Simulation summary

Compound, Space group, System, Theory, Remark, Result
LiFeBr4, No. 82, -, r²SCAN, -, softest optical mode frequency at q = 0 (negative if unstable) 38.93 cm^-1
Sr2AuSb, R-3m, on the lattice of Sr2AuAs, TPSS, -, computed bandgap 0.00 eV
Cs3NaMoWO8, P3m1, -, LC-ωPBE, -, mean atomic volume 21.0 Å^3/atom
vanadium disilicide, No. 63, -, r²SCAN, -, DOS near EF (about ±0.2 eV) 0.454 states/eV per atom
Ca3SSe2, Immm, -, r²SCAN, -, softest optical mode frequency at q = 0 (negative if unstable) 115.8 cm^-1; orientation-averaged phonon thermal conductivity at room temperature 10.41 W m⁻¹ K⁻¹; isotropic average of the lattice thermal conductivity tensor at room temperature in the absence of isotopic disorder 10.97 W m⁻¹ K⁻¹
BaZn3Si, No. 160, lattice fixed to that of BaAu3Si, PBEsol+SOC, doubtful, DOS near EF (about ±0.2 eV) 0.573 states/eV per atom
ordered In0.5Ga0.5Te, No. 156, +2.4% (0001) biaxial strain, LDA, "doubtful: the k-points may have missed a band edge, or a crossing of bands", computed minimum direct energy gap 0.416 eV
corundum vanadium trioxide, No. 167, -, mBEEF, -, net magnetization 0.80 μB/atom
Hf2NbSn, No. 123, -, r²SCAN, -, density ρ 11.38 g/cc; mean NN distance 2.988 Å; cell length a 3.603 Å; lattice parameter c 6.390 Å; mean distance d_avg of the 10 nearest atoms from the Sn site 3.077 Å
Y6P3TeS2, No. 12, "+3.38% shear, axes [100] and [010]", WC, -, DOS near EF (about ±0.4 eV) 0.344 states/eV per atom
Ti2Cu3Ga, No. 123, lattice fixed to that of Ti2Ru3Ga, revTPSS, doubtful, DOS near EF (about ±0.2 eV) 0.645 states/eV per atom
SrCoO6Br, No. 149, -, PET-OMat-S (machine-learned potential), -, softest optical mode frequency at q = 0 (negative if unstable) 114.4 cm^-1